DFT results

| Crystal | Symmetry | Case | Functional | Remark | Result |
|---|---|---|---|---|---|
| the gas-phase abstraction GeH4 + H → GeH3 + H2 | - | - | transition-state theory with Eckart tunneling on ωB97M-V//ωB97X-D3(BJ) | - | log10 k_HPL at 100 °C (k in cm³/molecule/s) -11.4; log10 k_HPL at 200 °C (k in cm³/molecule/s) -11.0; log10 k_HPL at 300 °C (k in cm³/molecule/s) -10.7; log10 k_HPL at 400 °C (k in cm³/molecule/s) -10.5 |
| zinc-blende indium(III) arsenide | #216 | Ba-for-In substitution | r2SCAN+rVV10 | - | dNN(Ba–As) at q = +1 3.04 angstrom; displacement of Ba from the lattice site in charge state +1 1.38 angstrom; dNN(Ba–As) at q = 0 2.99 angstrom; displacement of Ba from the lattice site in charge state 0 1.29 angstrom |
| Pb-doped polar orthorhombic HfO2 (Pca2₁) with Pb on 9.38% of cation sites and charge-compensating vacancies on 4.69% of O sites | - | stress-free, one SQS (Hf29Pb3O61), homogeneous switching, polar layers become spacers and spacers become polar | DFT-LDA | the same calculation in r2SCAN+rVV10 missed its lab check; real films switch at far lower fields | intrinsic coercive field for forward switching, from the steepest slope of the energy path 9.1 MV/cm; intrinsic coercive field from max. dE/dP along the path, backward switching 4.1 MV/cm |
| gas-phase reaction Sb(OEt)3 + H2O → Sb(OH)(OEt)2 + EtOH | - | - | transition-state theory on ωB97M-V//PBE0-D3(BJ) | not checked against measurements; the barrier from the reactants' complex may be much higher | log10 of the pseudo-first-order rate coefficient (s⁻¹) at 200 °C under 100 Pa of the co-reactant -3.1; log10 of the pseudo-first-order rate coefficient (s⁻¹) at 300 °C under 100 Pa of the co-reactant -2.2; log10 of the pseudo-first-order rate coefficient (s⁻¹) at 400 °C under 100 Pa of the co-reactant -1.6 |
| the reaction SiHF* → SiH* + F* on Si-terminated NbSi2(10-12) | - | - | RPBE//rev-vdW-DF2 | the surface itself rearranges | activation barrier relative to the adsorbed reactant 0.72 eV |
| EtCp/Rh(111) | - | slab cell with a surface area of 1.57 nm² | RPBE//rev-vdW-DF2 | not checked against measurements; a forced packing, past saturation | ΔEf per adsorbate at 3.8 nm^-2 vs. CH4(g) and H2(g), mean 8.66 eV |
| (110) surface of molybdenum with a 2×1 superstructure of oxygen in threefold hollows at half-monolayer coverage | - | C atom (in CH3O3S; bonded to 3 H and S) of reacted MeSO3H (split into CH3O3S (on Mo) and H (on O)), 0.89 nm⁻² coverage | RPBE ΔSCF on r2SCAN+rVV10 geometries | its lab check passed, but had no case like this; other products may be lower; the hole is probably overscreened in this small cell | C 1s core-level binding energy relative to EF (calibrated against one experimental peak) 286.19 eV |
| a-Si3N4 with 4.3 NH2/nm² and 4.3 NH/nm² | - | reaction N-H* + HfCp(OMe)3 → N-Hf(C5H5)(OMe)2* + MeOH (HfCp(OMe)3 = (cyclopentadienyl)trimethoxohafnium) at a full inhibitor layer of acetic acid (bound by AcOH + NH2* → C2H3O2* + NH3; 4.3 per nm²), A = 1.16 nm², P = 10 Pa | transition-state theory on rev-vdW-DF2//r2SCAN+rVV10 | not checked against measurements; its edge-sharing tetrahedra may be unusually reactive; one patch of a glass that a learned potential made; the slab has a lower form; with estimated vibrations | log10 of the site-normalized net reaction rate in s⁻¹ at 150 °C, with competing channels neglected -18.1; log10 of the site-normalized net reaction rate in s⁻¹ at 250 °C, with competing channels neglected -16.0; log10 of the site-normalized net reaction rate in s⁻¹ at 350 °C, with competing channels neglected -14.5 |
| the gas-phase dissociation EtPO3H2 → CH2P(O)(OH)2 + CH3 | - | parent molecule: ethylphosphonic acid | B2GP-PLYP-D3(BJ)//ωB97X-D3(BJ) | not checked against measurements | bond dissociation energy at 0 K 3.76 eV |
| the Σ11 (77-1)/(-5-57)[1-10] asymmetric tilt grain boundary in fcc Cu | - | - | r2SCAN + Landauer transport | this method missed its lab check; a lower structure may exist; may depend on the cell's size | specific resistance (resistance × area) 0.187 fΩ m²; mean electron reflectance with the (77-1) grain as the incident side 19.5 %; mean electron reflectance with the (-5-57) grain as the incident side 15.7 %; areal Landauer conductance 0.9419 ×10¹⁵ S/m² |
| melt-quenched amorphous InGaZnO4 (quench rate 270 K/ps) | - | O atom (bonded to 1 In, 1 Ga and 2 Zn; 3.25 Å from the defect) at interstitial H (charge -1; as H on metal; nearest metals In at 1.9 Å, In at 1.9 Å, Zn at 2.9 Å, Ga at 3.1 Å and Zn at 3.7 Å) | r2SCAN meta-GGA | not checked against measurements; a learned potential made the glass; usually not the lowest form at this charge; without the cell's charged background, about 0.2 eV higher per unit of positive charge; with the core hole its sign may differ | initial-state chemical shift of the O 1s binding energy from its mean in the defect-free film 0.11 eV; initial-state O 1s core-level shift (CLS) from the same atom's binding energy in the pristine structure 0.20 eV |
| a 2-atom Ir cluster on α-cristobalite SiO2(101) with 4.9 single silanols per nm² | - | lowest form found, unreacted with the surface | r2SCAN+rVV10 | this method missed its lab check; rests on an intact structure that is metastable against reacting with the surface | excess energy per atom relative to the bulk metal 4.73 eV; Eb = (E_slab + n E_atom − E_cluster/slab)/n 2.85 eV |
| gallium-doped wurtzite ZnO (4.17% of the cation sites) with 2.08% compensating cation vacancies | - | stress-free, Zn45Ga2O48 SQS supercell, one configuration | r2SCAN+rVV10 | not checked against measurements | stiffened longitudinal acoustic velocity along c 6.31 km/s |
| a-Al2O3 with an OH site density of 7.2 sites/nm² | - | reaction Ru(tmm)(CO)3 → Ru(tmm)(CO)2* + CO (Ru(tmm)(CO)3 = tricarbonyl(trimethylenemethane)ruthenium) at a full inhibitor layer of butylphosphonic acid (bound by BuPO3H2 + OH* → PC4H10O3* + H2O; 5.4 per nm²), in-plane cell area 1.11 nm² | rev-vdW-DF2//r2SCAN+rVV10 | not checked against measurements; a structure isn't fully relaxed; a surface atom is drawn up, over an unknown barrier; from a constrained structure, not a true saddle; one patch of a glass that a learned potential made; the reference layer relaxed to a lower form; the slab has a lower form | saddle-point energy relative to the isolated reactants 15.30 eV; barrier height measured from the adsorbed state 15.80 eV; change in transition-state energy on inhibition, inhibited minus uninhibited, most favourable site on each surface 14.43 eV |
| a-HfO2 with an OH site density of 6.7 sites/nm² | - | reaction O-H* + HfCp(NMe2)3 → O-Hf(C5H5)(NMe2)2* + HNMe2 (HfCp(NMe2)3 = (cyclopentadienyl)tris(dimethylamido)hafnium) at a full inhibitor layer of iodoethane (bound by EtI → C2H5* + I*; 1.7 per nm²), less one molecule per cell,, A = 1.19 nm², P = 10 Pa | transition-state theory on r2SCAN+rVV10 | not checked against measurements; one patch of a glass that a learned potential made; with estimated vibrations | Arrhenius activation energy referenced to the adsorbed state at 250 °C 0.45 eV; log10(ν / s⁻¹) of the reaction out of the adsorbed state at 250 °C 11.8; log10 of the rate constant from the adsorbed state in s⁻¹ at 250 °C 7.4; log10 of the reactive sticking probability at 250 °C -0.6 |
| Heusler Ni2ZnGe | - | - | r2SCAN meta-GGA | not checked against measurements | ρλ at constant λ 7.18 ×10⁻¹⁶ Ω m² |
| unimolecular decomposition ZrH2F2⁻ → H⁻ + ZrHF2 in vacuum | - | - | ωB97M-V//ωB97X-D3(BJ) | not checked against measurements | 0 K dissociation energy 3.19 eV |
| gas-phase reaction YF2⁻ → YF⁻ + F | - | - | ωB97M-V//ωB97X-D3(BJ) | not checked against measurements | 0 K dissociation energy 7.26 eV |
| the gas-phase ion-pair formation e⁻ + Mo(CO)2(PH3) → Mo(CO)(PH3)⁻ (rearranged) + CO⁺ + e⁻ | - | - | CCSD(T)//ωB97X-D3(BJ) | not checked against measurements; some of this molecule's thresholds have a large triples correction | thermochemical onset at 0 K 14.18 eV |
| clean Ru(0001) | - | Cl atom (in Cl4W; bonded to W, and to Ru of the surface; one of 3 alike) of the adsorbed product of the step WCl5 → WCl4* + Cl*, 0.99 nm⁻² coverage | PBEsol ΔSCF on r2SCAN+rVV10 geometries | its lab check passed, but had no case like this; the product may have lower forms | Cl 2p3/2 core-level binding energy relative to EF (calibrated against one experimental peak) 198.95 eV |
| the gas-phase ion-pair formation e⁻ + WOF2 → WF2⁺ + O⁻ + e⁻ | - | - | CCSD(T)//ωB97X-D3(BJ) | not checked against measurements | thermochemical onset at 0 K 14.67 eV |
| gas-phase reaction [TaCl5]2 → 2 TaCl5 | - | - | ωB97M-V//PBE0-D3(BJ) | not checked against measurements | enthalpy change of dissociation at 298 K 64.1 kJ/mol; Gibbs free energy change of the reaction at 298 K and 1 bar 9 kJ/mol; Gibbs free energy change of the reaction at 500 K and 1 bar -31 kJ/mol; Gibbs free energy change of the reaction at 700 K and 1 bar -69 kJ/mol |
| non-crystalline In-Ga oxide of metal composition In:Ga = 1:2 | - | Ga atom (neighbours O at 1.83, 1.89 and 1.95 Å; nearest metal Ga at 2.91 Å; 1.92 Å from the defect) with the most spin in its sphere at an O vacancy holding one H (charge 0; as H on metal; the missing O was bonded to 2 Ga; nearest metals Ga at 1.6 Å, Ga at 1.9 Å, Ga at 2.6 Å, In at 3.2 Å and Ga at 3.5 Å) | LAK on r2SCAN geometries | a learned potential made the glass; it may ionize in a larger cell; this form is never the stable one in HSE06 | atomic s spin population ρs in the PAW sphere 0.196 electrons; spin-up minus spin-down p occupancy of the atom's PAW sphere 0.140 electrons; l = 2 spin population in the atom's PAW augmentation sphere -0.001 electrons |
| clean TiN (100) facet | - | MoO2Cl2 adsorbed on a full inhibitor layer of butylamine (bound by BuNH2 → C4H10N* + ½ H2; 5.6 per nm²), A = 1.78 nm², P = 10 Pa | transition-state theory on rev-vdW-DF2//r2SCAN+rVV10 | not checked against measurements; it binds more strongly between the inhibitors; with estimated vibrations | lg θeq for molecular adsorption at 400 °C, with no reactions considered -9.2 |
| ZnEt2 adsorbed on diamond(100)-(2×1), with one H on each dimer atom | - | coverage 0.99 per nm², intact | rev-vdW-DF2//r2SCAN+rVV10 | not checked against measurements | Ead (negative values indicate attraction to the surface) -0.42 eV |
| HfO2 (amorphous) on WSe2 (monolayer) | - | Hf atom (bonded to 8 O at 1.93 to 2.74 Å; 1.9 Å from the defect's centre; 2.9 Å into the amorphous HfO2 from the interface) at an O dangling bond (backed by two Hf) (charge -1; 1.5 Å into the amorphous HfO2 from the interface) in a stack | HSE06 ΔSCF on HSE06+D3(BJ) geometries | atoms' shifts narrowly missed their lab check; one small model of the interface; the frozen core made Hf's shifts 21% too large in test molecules | Hf 4f binding energy shift relative to the average inside the defect-free amorphous HfO2 0.10 eV |
| the gas-phase dissociative electron attachment e⁻ + SiMe3(NEt2) → SiMe3⁻ + NEt2 | - | - | CCSD(T)//ωB97X-D3(BJ) | not checked against measurements | thermochemical onset at 0 K 3.19 eV |
| T-phase (P42/nmc) ZrO2 (001) film with 2 layers of metal ions and vacuum on both sides | - | 2 O removed from each face of the 26 Å² slab cell with 2 F added for each one, indexed using cell edges of 3.6, 3.6 and 5.2 Å | r2SCAN+rVV10 | not checked against measurements; the film left that phase as it relaxed, and what it became depends on the search | d_1,2 (cation layers numbered from the surface, mean of both surfaces) 2.707 angstrom |
| gaseous BH2(NMe2) | - | name: (dimethylamino)borane | CCSD(T)//ωB97X-D3(BJ) | not checked against measurements | ionization energy (adiabatic) 9.28 eV |
| a-TiO2 with an OH site density of 4.1 sites/nm² | - | reaction O-H* + Ru(acac)3 → O-Ru(acac)2* + Hacac (Ru(acac)3 = tris(acetylacetonato)ruthenium), in-plane cell area 1.46 nm² | rev-vdW-DF2//r2SCAN+rVV10 | not checked against measurements; one patch of a glass that a learned potential made | reaction energy from the separated reactants to the adsorbed products -0.97 eV; overall reaction energy, separated reactants to separated products 0.58 eV; overall reaction energy, separated reactants to separated products (annealed surface) -0.34 eV; desorption energy of the gaseous by-product 1.54 eV |
| SiI3OH on a tetragonal MoSi2(110) surface terminated by both Mo and Si atoms | - | - | RPBE//rev-vdW-DF2 | the same calculation in rev-vdW-DF2 missed its lab check on binding energies | ΔG_ads (harmonic approximation, 200 °C, 10 Pa) 0.10 eV; ΔG_ads (harmonic approximation, 300 °C, 10 Pa) 0.39 eV; ΔG_ads (harmonic approximation, 400 °C, 10 Pa) 0.67 eV |
| zinc-blende GaAs | F-43m | As on Ga's site, charge 0, atom: As with 4 As at 2.57 to 2.61 Å, part of the defect | r2SCAN meta-GGA | - | ground-state Bader charge of As 0.23 e; shift in the QTAIM atomic charge of As from its value in the defect-free crystal 0.90 e |